Computed values

1. ZrSnSe2Te2, sheet, uniaxial strain ε_xx = +4.8%, x ∥ shortest lattice vector: DFT-PBE workfunction 5.49 eV
2. RuIrNi (I4mm, No. 107): PET-OMat-S (machine-learned potential) incompressibility 264 GPa